Formula	Space group	Method	Formation energy [eV/atom]
Ca5In2Sb	#140	r2SCAN meta-GGA	-0.67
YbMn2	#40	r2SCAN meta-GGA	-0.03
ZrAgGa	#189	r2SCAN meta-GGA	-0.41
Hf2MoC3	#164	r2SCAN meta-GGA	-0.71
Yb2CdPb	Fm-3m	r2SCAN meta-GGA	-0.58
C5H2F2N2O3	#14	r2SCAN+rVV10	-0.31
Y2NiSi3	#69	r2SCAN meta-GGA	-0.91
HfZr3	#25	r2SCAN meta-GGA	0.01
Ba3AlSe4Cl	#62	r2SCAN+rVV10	-2.19
Tl3RuO7	#55	r2SCAN meta-GGA	-0.89
SrWF6	R-3	r2SCAN+U	-3.28
Fr3Fe2Br8	Cm	r2SCAN+U+rVV10	-1.35
rhodium diarsenide (RhAs2)	#58	r2SCAN meta-GGA	-0.52
La10Al4Ge11	#12	r2SCAN meta-GGA	-0.79
LaAg2SnGe	#107	r2SCAN meta-GGA	-0.48
Rh6Sn3B2Bi2	#189	r2SCAN meta-GGA	-0.39
RbTl2UCl6	#146	r2SCAN+U	-1.82
Mg3CdBr8	#166	r2SCAN+rVV10	-1.54
MgAuIn	#189	r2SCAN meta-GGA	-0.42
Cr3O(PO4)3	#11	r2SCAN+U	-2.27
K2Np3VO12	C2/m	r2SCAN meta-GGA	-2.80
Pd6Cu5S	#71	r2SCAN meta-GGA	-0.12
Ca3Mg2Zn2	#12	r2SCAN meta-GGA	-0.15
Pd15AgSn4	#123	r2SCAN meta-GGA	-0.40
Sc2Zn2Ga	#127	r2SCAN meta-GGA	-0.45
La2Ni4InGa	P-3m1	r2SCAN meta-GGA	-0.41
La3Ru2Ga4	#12	r2SCAN meta-GGA	-0.60
SrHfZn4	#191	r2SCAN meta-GGA	-0.30
gadolinium pyrogermanate (Gd2Ge2O7)	#1	r2SCAN meta-GGA	-2.77
Sc2ZrPd5	#55	r2SCAN meta-GGA	-0.83
C12H24MnN6O8	#2	r2SCAN+rVV10	-0.51
Pd3Au3Ga2	#189	r2SCAN meta-GGA	-0.37